Simulation summary

When AlScCO (space group No. 166) is calculated with DFT-r2SCAN, the bulk modulus is 185 GPa.
We ran DFT-r2SCAN on the (105) surface of ZrTa2C2 (space group Immm) and found that its surface energy is 2.51 J/m2.
When indium gallium oxide (In2Ga4O9) (space group No. 12) is calculated with TASK, the theoretical excess of the least direct gap over the band gap in TASK is 0.00 eV.
When CdCu2GeTeSe3 (space group No. 8) is calculated with r2SCAN with independent particles and HSE06's gap, where absorption reaches 1 per μm, the photon energy at which absorption reaches 1 per μm is 0.83 eV.
When the (010) surface plane of tin iridium selenide (SnIrSe) (space group No. 14) is calculated with DFT-r2SCAN, the surface energy is 1.18 J/m2.
When melilite-type MgSr2Si2O7 is calculated with DFT-r2SCAN, the electronic permittivity is 2.71, the lowest optical vibration at Γ is 80 cm⁻¹, the highest vibration at Γ, with the longitudinal shift is 1075 cm⁻¹ and the mean frequency of the polar vibrations is 174 cm⁻¹.
When titanium gallium nitride (Ti3GaN) (space group No. 63) (start: r²SCAN) is calculated with G0W0@r2SCAN, the quasiparticle weight Z at the Fermi level by G0W0 from r2SCAN is 0.66, the narrowing of the bands at the Fermi level by G0W0 from r2SCAN is 0.00 % and the occupied bandwidth by G0W0 from r2SCAN is 8.88 eV.
When HgC4F6 (space group P-1) is calculated with HSE06+D3, the net magnetic moment is 0.00 μB/atom.
When MgNi4O8 (space group R3m) is calculated with r2SCAN+U, the formation energy is -1.13 eV/atom.
When CrB-type SrGe is calculated with DFT-r2SCAN, the density is 4.62 g/cm³, the energy above competing phases is -47 meV/atom, the cohesive energy is 3.56 eV/atom and the states at Fermi level is 0.26 per eV per atom.
We ran DFT-r2SCAN on zirconium tantalum carbide (ZrTa3C4) (space group No. 166) and found that its volume is 11.6 Å³/atom.
When CuMnO3F (space group C2/m) is calculated with r2SCAN+U+rVV10, the largest atomic moment is 2.57 μB, the magnetisation is 0.62 T, the size of the spin polarisation at Fermi level is 100 % and the lead of parallel spins over the best other order is 7 meV per magnetic atom.